Sc2GaAlO6 (space group Cm), [100] axis strained by +1.5%, remaining dimensions unchanged by PBEsol (remark: doubtful) → directional harmonic mean hole mass ⟨1/m_h*⟩⁻¹ 2.140 m_e
HgZn3Te4 (space group P3m1) by PBEsol → directional harmonic mean hole mass ⟨1/m_h*⟩⁻¹ 0.134 m_e, Hill shear modulus 20.14 GPa, isotropic Young's modulus in the Voigt–Reuss–Hill (VRH) scheme 52.93 GPa, stiffness matrix element C11 74.72 GPa, stiffness matrix element C12 35.72 GPa
MgO, +2.4% (001) biaxial strain, out-of-plane dimension fixed by GLLB-SC → directional harmonic mean hole mass ⟨1/m_h*⟩⁻¹ 1.098 m_e
W2MoO9 (space group Cmmm) by PBE (remark: doubtful) → directional harmonic mean hole mass ⟨1/m_h*⟩⁻¹ 1.751 m_e
rhombohedral perovskite KNbO3 by PBEsol (remark: doubtful) → directional harmonic mean hole mass ⟨1/m_h*⟩⁻¹ 1.651 m_e
SiGeO4 (space group P21) by PBEsol (remark: doubtful) → directional harmonic mean hole mass ⟨1/m_h*⟩⁻¹ 3.413 m_e
BN (space group Fmm2), uniaxial [100] strain of +2.4% by rev-vdW-DF2 → directional harmonic mean hole mass ⟨1/m_h*⟩⁻¹ 0.946 m_e, total energy per atom referenced to zero strain 12.74 meV atom⁻¹, uniaxial stress (tension positive) 18.97 GPa
Sc3Ga2N5 (space group C2/m) by r2SCAN → directional harmonic mean hole mass ⟨1/m_h*⟩⁻¹ 0.478 m_e
CaF2 (space group Pnnm) by PBEsol → directional harmonic mean hole mass ⟨1/m_h*⟩⁻¹ 4.611 m_e
KLiNb2O6 (space group R3) by LDA (remark: doubtful) → directional harmonic mean hole mass ⟨1/m_h*⟩⁻¹ 2.662 m_e
ZnSiO3 (space group R32) by r2SCAN (remark: doubtful) → directional harmonic mean hole mass ⟨1/m_h*⟩⁻¹ 1.311 m_e
BaPbTi2O6 (space group Pmm2), +4.5% shear strain between [001] and [010] by PBE (remark: doubtful) → directional harmonic mean hole mass ⟨1/m_h*⟩⁻¹ 1.067 m_e
Pb2TiHfO6 (space group P4/mmm) by rSCAN → directional harmonic mean hole mass ⟨1/m_h*⟩⁻¹ 0.463 m_e
RbSnBr3 (space group Pm-3m), +1% biaxial strain in the (111) plane by PBE+D3(BJ)+SOC (remark: doubtful: the gap is so narrow that the bands may be inverted) → directional harmonic mean hole mass ⟨1/m_h*⟩⁻¹ 0.049 m_e
GeSi2O6 (space group C2), +2.4% uniaxial strain along [100] by LDA (remark: doubtful) → directional harmonic mean hole mass ⟨1/m_h*⟩⁻¹ 2.872 m_e
SnGe3O8 (space group C2/m) by mBJ → directional harmonic mean hole mass ⟨1/m_h*⟩⁻¹ 1.614 m_e